Simulation summary

Crystal & Symmetry & System & Theory & Remark & Result \\
\hline
amorphous oxide with a metal composition of In:Ga:Zn = 1:4:1 & - & O atom (neighbours Ga at 1.80 Å (which has 3 O), Ga at 1.86 Å (4 O), In at 2.60 Å (6 O); 2.96 Å from the defect) at an O vacancy (charge +1; the missing O was bonded to 1 In and 2 Ga; nearest metals Ga at 1.8 Å, Ga at 1.9 Å, In at 2.2 Å, Ga at 3.0 Å and Ga at 3.2 Å) & r2SCAN & not checked against measurements; a learned potential made the glass; this form is never the stable one in HSE06 & ¹⁷O isotropic hfcc -29.4 MHz; ¹⁷O hyperfine principal value (smallest in magnitude) -15.4 MHz; intermediate-magnitude ¹⁷O A-tensor principal component -15.9 MHz; ¹⁷O hyperfine tensor eigenvalue of greatest magnitude -56.9 MHz \\
polar orthorhombic Hf0.5Zr0.5O2 containing Si on 6.25% of cation sites and uncompensated V_O on 3.12% of O sites & - & unstressed, one Hf15Zr15Si2O62 special quasi-random structure, single-domain, long axis labelled 1, positive 3 along the polarization relative to the fluorite parent phase & LDA & not checked against measurements; uncertain, as one strain is very soft & d31 -0.4 pm/V; d32 -1.7 pm/V; d15 0.1 pm/V; d24 12.3 pm/V \\
rutile GeO2 & No. 136 & sodium at an interstitial site, most stable configuration on the diffusion path & r2SCAN & not checked against measurements & min eig(Pij), elastic dipole tensor, q = +1, EF − E_VBM = 0 (positive for expansion) 7.2 eV; elastic dipole P_mid (intermediate eigenvalue, positive for outward expansion of the crystal), charge +1, EF = VBM 17.5 eV; P_max(q = +1, EF = E_VBM), largest eigenvalue of the elastic dipole tensor (positive = expansion) 26.9 eV \\
the reaction cyclo[C(CH3)CH2CH2CH2CH]* → cyclo[C(CH3)CH2CH2CHCH]* + H* on Sc/Si-terminated ScSi(010) (axes c < a < b) & - & - & rev-vdW-DF2 & this method missed its lab check; the program warned about an electronic state & transition-state energy relative to the adsorbed reactant 0.63 eV; energy of the activated complex relative to the reactant in the gas phase -0.24 eV \\
fully passivated Si(100)-2×1 with one OH on each dimer atom along one side of the row and one H on each along the other & - & band of the O-H stretch of OH bonded to Si (2 modes per cell) at the reacting site before the step O-H* + Hf(NEtMe)4 → O-Hf(NEtMe)3* + HNEtMe, cell area 1.2 nm² & rev-vdW-DF2 & - & average length of the stretching bonds 0.974 Å \\
Mn-for-Al substitution at the Σ5 (310)[001] symmetric tilt grain boundary in NiAl of CsCl type & - & area per solute atom of 0.78 nm² & r2SCAN & not checked against measurements; the host has moments that may be an artifact & solute-induced change in the work of separation per solute atom in the Rice-Wang model, lowest-energy site on either fracture surface (negative = embrittling) -0.16 eV; change in work of separation per area, solute in the most favourable surface site on either side of the fracture -0.03 J m⁻²; solute segregation energy to the free surface of NiAl, substitutional bulk reference, most favourable site on either fracture surface (negative favours segregation) -0.30 eV \\
gas-phase reaction HfCl3(NEt2) → HfCl3 + NEt2 & - & - & a collision-limit estimate on ωB97M-V//PBE0-D3(BJ) & not checked against measurements & log10 of an upper bound on the high-pressure rate constant in s⁻¹ at 200 °C -24.7; log10 of an upper bound on the high-pressure rate constant in s⁻¹ at 300 °C -17.0; log10 of an upper bound on the high-pressure rate constant in s⁻¹ at 400 °C -11.7 \\
native oxide of molybdenum, modeled as amorphous MoO3 with 4.1 OH per nm² & - & tetrakis(dimethylamido)hafnium adsorbed on a full inhibitor layer of aniline (bound by aniline + OH* → C6H6N* + H2O; 2.7 per nm²), 1.46 nm² supercell & rev-vdW-DF2//r²SCAN+rVV10 & not checked against measurements; one patch of a glass that a learned potential made & E_ads of the molecule (negative = bound) -1.50 eV \\
the reaction CH2CH(CH2)O* + O* → CH2CH(CH)O* + OH* on Ir(111) & - & - & rev-vdW-DF2 & not checked against measurements & ΔEr (each adsorbed species calculated separately) 0.75 eV \\
H atom in an interstitial position near the boundary between nitrided SiO2 and 4H-SiC polar faces & - & 1.2 Å into the amorphous SiO2 from interface 2, the C face, (000-1), of 4H-SiC against nitrided SiO2, bonded to 1 N at charge +1, bonded to 1 C at charge -1, Fermi level at the VBM of 4H-SiC, against H2 molecules & r2SCAN & one site in one model; probably a metastable form; the H stays a proton, with its electrons on the stack's own atoms; not checked against measurements & formation energy for a defect charge of 0 0.60 eV \\
amorphous form of Ga2O3 & - & H atom (neighbours Ga at 1.65 Å (which has 4 O), Ga at 1.93 Å (4 O); nearest O at 2.42 and 2.64 Å) at an O vacancy holding one H (charge +1; as H on metal; the missing O was bonded to 3 Ga; nearest metals Ga at 1.8 Å, Ga at 2.0 Å, Ga at 2.9 Å, Ga at 3.0 Å and Ga at 3.4 Å) & r2SCAN & such values missed their lab check, which had only other elements; a learned potential made the glass & ²H quadrupolar coupling constant (C_Q) 0.050 MHz; electric field gradient asymmetry parameter 0.57 \\
amorphous Al2O3 with 7.2 OH/nm² & - & reaction MoF6 → MoF5* + F* at a full inhibitor layer of acetic acid (bound by AcOH + OH* → C2H3O2* + H2O; 5.4 per nm²), less one molecule per cell,, 1.11 nm² supercell & rev-vdW-DF2//r²SCAN+rVV10 & not checked against measurements; one patch of a glass that a learned potential made; other bonds change too; the reference layer relaxed to a lower form; the slab has a lower form & final-state energy with products adsorbed, relative to reactants at infinite separation 1.02 eV \\